With HSE06 hybrid DFT, we obtain for YBO2Se in Cmc2_1 (+2.4% uniaxial strain along [010], other dimensions held) a calculated Eg^dir of 3.875 eV, a strain-induced change in total energy of 2.147 meV/atom and a uniaxial stress (+ tensile, − compressive) of 1.687 GPa.

Calculations on InGaWO6 in P-31c (-1% uniaxial strain along [0001]) with SCAN+rVV10 yield a calculated Eg^dir of 3.204 eV.

With GGA-PBEsol, we obtain for Ca2Ga2O5 in Ima2 (-2% biaxial strain in the (001) plane) a calculated Eg^dir of 2.668 eV.

With rev-vdW-DF2, we obtain for SnSSe in P6_3mc a calculated Eg^dir of 0.833 eV.

With GW (G0W0 from PBE), we obtain for In5GaP6 in P3m1 a calculated Eg^dir of 1.101 eV.

With r2SCAN meta-GGA, we obtain for In2Al5As4P3 in R3m a calculated Eg^dir of 1.519 eV.

With PBE0, we obtain for CuBiO2 in P21/m a calculated Eg^dir of 2.872 eV.

Calculations on Sn2ZrS4Se2 in C2/m with SG4 yield a calculated Eg^dir of 0.399 eV.

Calculations on SiP2O6F2 in P-3 (+1.5% biaxial strain in the (0001) plane) with HSE06+D3 yield a calculated Eg^dir of 8.652 eV, a strain-induced change in total energy of 1.843 meV/atom and a mean biaxial stress (tension positive) of 1.977 GPa.

With PBEsol+SOC, we obtain for NaGaO2 in P6_3/mmc a calculated Eg^dir of 1.513 eV.

Calculations on Sc2Ti2O7 in Fd-3m (at 8 GPa) with HSE06 hybrid DFT yield a calculated Eg^dir of 4.031 eV.

Calculations on Mg2ZnO3 in I4/mmm (-0.5% biaxial strain in the (100) plane) with DFT-LDA yield a calculated Eg^dir of 3.475 eV.

With DFT-LDA, we obtain for Sr2SiO4 in I4/mmm a calculated Eg^dir of 4.518 eV.

Calculations on MgPb2ZnTe4 in P3m1 with HSE06 hybrid DFT yield a calculated Eg^dir of 1.879 eV.

Calculations on C6H16O4P2 in P-1 (at 2 GPa) with HSE06+D3 yield a calculated Eg^dir of 5.437 eV.

Calculations on Rb2AgBr7 in I4/mmm with HSE06 hybrid DFT yield a calculated Eg^dir of 1.310 eV and a directional harmonic mean hole mass ⟨1/mh*⟩⁻¹ of 0.559 m_0.

With TASK, we obtain for S in P3_221 (+4.5% biaxial strain in the (11-20) plane, other dimensions held) a calculated Eg^dir of 2.526 eV.

With HSE06 hybrid DFT, we obtain for CuInTe2 in I-42d (+2% biaxial strain in the (001) plane, other dimensions held) a calculated Eg^dir of 0.897 eV. When unstrained CuInTe2 (chalcopyrite, I-42d) is measured, the band gap is 0.95 eV (298 K).

With HSE06 hybrid DFT, we obtain for Zr2HfS2Se4 in P3m1 (+0.75% biaxial strain in the (0001) plane) a calculated Eg^dir of 1.774 eV and a median ħω of optical transitions of 4.619 eV.

With HSE06+D3(BJ), we obtain for C6H2Cl2O4 in P2_1/c (at 1.5 GPa) a calculated Eg^dir of 1.924 eV and a directional harmonic mean hole mass ⟨1/mh*⟩⁻¹ of 2.559 m_0.

Calculations on SnGa4O7 in Pc with HSE06 hybrid DFT yield a calculated Eg^dir of 3.445 eV.

Calculations on RbYbSe2 in R-3m (+1% biaxial strain in the (0001) plane, other dimensions held) with CAM-B3LYP (remark: 4f levels left out) yield a calculated Eg^dir of 6.290 eV.

With evGW0@PBEsol, we obtain for CsGeSbBr6 in P312 a calculated Eg^dir of 4.408 eV.

Calculations on C18H8B2N4O4 in P-1 with HSE06+D3(BJ) yield a calculated Eg^dir of 1.439 eV.